First-principles data

## θ-Ni2Si in P63/mmc, at 15 GPa
r2SCAN results
density of states within about 0.2 eV of the Fermi level: 0.500 states/eV per atom

## Cu2CdWO4 in No. 107
PBEsol results
remark: doubtful
computed band gap: 0.41 eV

## H4NBr phase IV
r2SCAN+rVV10 results
bulk modulus: 25 GPa
observed: H4NBr (solid, Pm-3m): bulk modulus 16.7 GPa (single crystal, 280 K, from single-crystal elastic constants, cubic)

## WMoTe4, sheet, +0.8% biaxial strain in its plane
PBE results
hole mass (harmonic mean over directions): 0.508 m_e
energy relative to the unstrained cell: 1.472 meV/atom
mean in-plane stress, positive in tension: 0.806 N/m

## CdZnIn4O8 in No. 216, under uniaxial strain of +1.5% in the [001] direction, other dimensions fixed
PBEsol results
mean electron mass: 0.15 m_e

## Sn3NiTe4 in No. 160
rev-vdW-DF2 results
energy of formation: -0.15 eV/atom

## ordered In0.125Ga0.875Se in No. 156, sheared by +3.6% between the [1-100] and [0001] axes
r2SCAN+D3(BJ) results
computed band gap: 1.25 eV

## Li2NbSbO6 in No. 146
PBE results
computed smallest direct gap: 3.214 eV